DFT results

Task: estimate the DFT-PBEsol result for ScCu2Al3 [P6/mmm].
Answer: wavenumber of the lowest-lying optical phonon at the Brillouin zone centre (negative if imaginary) 62.92 1/cm

Q: What does MACE-MPA-0 (machine-learned potential) give for La<sub>2</sub>NiCd<sub>4</sub>Ge<sub>2</sub> (lanthanum nickel cadmium germanide) [#139]?
A: The wavenumber of the lowest-lying optical phonon at the Brillouin zone centre (negative if imaginary) is 40.45 1/cm.

Q: What does MACE-MPA-0 (machine-learned potential) give for V2Cr3Fe [R-3m]?
A: The wavenumber of the lowest-lying optical phonon at the Brillouin zone centre (negative if imaginary) is 109.5 1/cm.

Q: What does hybrid DFT (HSE06) give for body-centered tetragonal niobium(IV) oxide [#88] (at 3 GPa)?
A: The wavenumber of the lowest-lying optical phonon at the Brillouin zone centre (negative if imaginary) is 73.34 1/cm.

Q: What does GFN1-xTB (tight binding) give for Al<sub>6</sub>SbAs<sub>5</sub> [#146]?
A: The wavenumber of the lowest-lying optical phonon at the Brillouin zone centre (negative if imaginary) is 26.47 1/cm.

Q: What does DFT-PBEsol give for intermetallic YRu [#166]?
A: The wavenumber of the lowest-lying optical phonon at the Brillouin zone centre (negative if imaginary) is 130.9 1/cm.

Task: estimate the PET-OMat-S (machine-learned potential) result for YNi2Sb [P63/mmc].
Answer: wavenumber of the lowest-lying optical phonon at the Brillouin zone centre (negative if imaginary) 79.29 1/cm

Q: What does MACE-MPA-0 (machine-learned potential) give for MnCo5P [P4/mmm]?
A: The wavenumber of the lowest-lying optical phonon at the Brillouin zone centre (negative if imaginary) is 146.8 1/cm.

Q: What does DFT (r2SCAN) give for Ti<sub>3</sub>IrN (titanium iridium nitride) [#221]?
A: The wavenumber of the lowest-lying optical phonon at the Brillouin zone centre (negative if imaginary) is 82.15 1/cm.

Task: estimate the vdW-DF2 result for H<sub>5</sub>PCl<sub>2</sub> [#44].
Answer: wavenumber of the lowest-lying optical phonon at the Brillouin zone centre (negative if imaginary) 39.57 1/cm

Task: estimate the PET-OMat-S (machine-learned potential) result for intermetallic V<sub>2</sub>CrMn<sub>3</sub> [#166].
Answer: wavenumber of the lowest-lying optical phonon at the Brillouin zone centre (negative if imaginary) 166.1 1/cm

Q: What does PET-MAD-S 1.6 (machine-learned potential) give for Sr2Zn3Ge5 [P-4m2]?
A: The wavenumber of the lowest-lying optical phonon at the Brillouin zone centre (negative if imaginary) is -41.18 1/cm.

Task: estimate the PET-OMat-S (machine-learned potential) result for Ca<sub>2</sub>BO<sub>3</sub>F [#167].
Answer: wavenumber of the lowest-lying optical phonon at the Brillouin zone centre (negative if imaginary) 23.04 1/cm

Q: What does PET-OMat-S (machine-learned potential) give for Ca2Ni4AgSn3 [P-4m2]?
A: The wavenumber of the lowest-lying optical phonon at the Brillouin zone centre (negative if imaginary) is -32.47 1/cm.

Task: estimate the MACE-MPA-0+D3(BJ) (machine-learned potential) result for GaInS<sub>2</sub>Se [#36].
Answer: wavenumber of the lowest-lying optical phonon at the Brillouin zone centre (negative if imaginary) 39.42 1/cm

Task: estimate the DFT-PBEsol result for intermetallic ScTaMoIr [#216].
Answer: wavenumber of the lowest-lying optical phonon at the Brillouin zone centre (negative if imaginary) 140.4 1/cm

Q: What does PET-OMat-S (machine-learned potential) give for Ga<sub>6</sub>SbN<sub>2</sub>As<sub>5</sub> [#8]?
A: The wavenumber of the lowest-lying optical phonon at the Brillouin zone centre (negative if imaginary) is 32.66 1/cm.

Task: estimate the N12 result for KBaSb (potassium barium antimonide) [#189].
Answer: wavenumber of the lowest-lying optical phonon at the Brillouin zone centre (negative if imaginary) 43.95 1/cm

Task: estimate the DFT-PBEsol result for intermetallic TaRuCu<sub>4</sub> [#216].
Answer: wavenumber of the lowest-lying optical phonon at the Brillouin zone centre (negative if imaginary) 109.2 1/cm

Q: What does Stillinger-Weber (force field) give for Zn<sub>2</sub>Hg<sub>3</sub>STe<sub>4</sub> [#160]?
A: The wavenumber of the lowest-lying optical phonon at the Brillouin zone centre (negative if imaginary) is 24.48 1/cm.

Q: What does DFT-PBEsol give for Ti6RuRh [I4/mmm]?
A: The wavenumber of the lowest-lying optical phonon at the Brillouin zone centre (negative if imaginary) is 160.1 1/cm.

Task: estimate the MACE-MPA-0 (machine-learned potential) result for NiVO<sub>4</sub> (nickel vanadium oxide) [#12].
Answer: wavenumber of the lowest-lying optical phonon at the Brillouin zone centre (negative if imaginary) 98.25 1/cm

Task: estimate the MACE-MPA-0 (machine-learned potential) result for CaBaPH [#186].
Answer: wavenumber of the lowest-lying optical phonon at the Brillouin zone centre (negative if imaginary) 57.87 1/cm

Q: What does PET-MAD-S 1.6 (machine-learned potential) give for Zn<sub>5</sub>CdSe<sub>2</sub>Te<sub>4</sub> [#156]?
A: The wavenumber of the lowest-lying optical phonon at the Brillouin zone centre (negative if imaginary) is 24.29 1/cm.